First-principles data

K4PdSn4 (P42/nmc) was studied in PBE, where its volume per atom equals 37.2 Å³/atom. PRu (Pnma, orthorhombic) was studied in PBE, where its E_f equals -0.57 eV per atom. CuO₃Se (P4/nmm, tetragonal) was studied in r2SCAN+rVV10, where its E_f equals -0.38 eV per atom. Experimentally, CuO3Se (phase not stated) has a formation enthalpy of -386.9 kJ/mol, or -0.80199 eV/atom (single crystal, 298.15 K, solution calorimetry). Al₂B₂O₁₁P₂ (Imm2, orthorhombic) was studied in r2SCAN, where its clamped-ion permittivity ε_∞ computed with the r2SCAN functional equals 1.79. Within r2SCAN+rVV10, Au₅BrS₂ (Imma, orthorhombic) is found to have a magnetic moment per atom of 0.00 μB/atom. Within r2SCAN, LuMgTl (F4̄3m, cubic) is found to have a density of 8.17 g/cm^3 and an atomization energy per atom of 2.92 eV per atom. GeLi₂Ni (F4̄3m, cubic) was studied in r2SCAN, where its E_f equals -0.35 eV per atom. Within r2SCAN+D4, Cl₂Te₁₁ (C2, monoclinic) is found to have a lattice energy of 327.9 kJ/mol.